DFT results

| crystal | symmetry | functional | magnetic moment per atom [μ_B/atom] |
|---|---|---|---|
| Cd2SnGeN4 | I-42m | r2SCAN+rVV10 | 0.00 |
| Cu$_{4}$Mo$_{5}$O$_{17}$ | #2 | hybrid DFT (HSE06) | 0.00 |
| Hf$_{3}$Zr$_{4}$TaC$_{4}$N$_{4}$ | #139 | DFT (r2SCAN) | 0.00 |
| ordered SrHf$_{0.5}$Ti$_{0.5}$O$_{3}$ | #7 | DFT (r2SCAN) | 0.00 |
| Ca$_{2}$WTeO$_{8}$ | #82 | DFT (r2SCAN) | 0.00 |
| Ga(OH)2Cl | P21/c | DFT (r2SCAN) | 0.00 |
| SrCa$_{2}$GeS$_{4}$ | #144 | DFT (r2SCAN) | 0.00 |
| CsRbMo3Tc3Sb3Se3 | P21/m | DFT (LDA) | 0.00 |
| Ca$_{2}$MgB$_{12}$O$_{21}$ | #6 | DFT (r2SCAN) | 0.00 |
| Na$_{3}$SnGe$_{2}$P$_{3}$ | #8 | DFT (r2SCAN) | 0.00 |
| Ba2CaAs4 | Fdd2 | r2SCAN+rVV10 | 0.00 |
| YGe$_{3}$ | #63 | DFT (r2SCAN) | 0.00 |
| CsBa$_{7}$Sc$_{4}$Nb$_{4}$O$_{24}$ | #215 | DFT (r2SCAN) | 0.00 |
| CsHf12In3Bi3 | P-3m1 | r2SCAN+rVV10 | 0.00 |
| LiInTe | #166 | r2SCAN+rVV10 | 0.00 |
| Zn$_{2}$Hf$_{5}$O$_{12}$ | #2 | PBE0 | 0.00 |